Within MN15, ordered Mg0.8Zn0.2S in R-3m, #166 is found to have a computed minimum direct energy gap of 5.301 eV and a median optical transition energy of 9.662 eV.
Within mBEEF, Ca2Sc2O5 in P4/mmm, #123 is found to have a computed minimum direct energy gap of 2.937 eV.
Within HSE06, Sr3Ca5Ni2S12 in R32 (-2.4% biaxial strain in the (11-20) plane) is found to have a computed minimum direct energy gap of 0.919 eV.
Within rev-vdW-DF2, Ca2PbCl6 in P-31m, #162 is found to have a computed minimum direct energy gap of 3.943 eV.
Within B1WC, Ca2NbN3 in C2/c (-2% biaxial strain in the (010) plane) is found to have a computed minimum direct energy gap of 3.476 eV.
Within HSE06+D3, SbSe2 in C2/m (+1% biaxial strain in the (001) plane) is found to have a computed minimum direct energy gap of 1.467 eV, an energy difference ΔE with respect to the unstrained lattice of 0.956 meV/atom and a mean biaxial stress (tension positive) of 0.429 GPa.
SrZrTeO6 in P312, #149 (at 9 GPa) was studied in LDA, where its computed minimum direct energy gap equals 2.944 eV.
Within DD-r2SCANH, barium hexafluoronickelate(IV) (BaNiF6) in R-3m, #166 is found to have a computed minimum direct energy gap of 5.855 eV.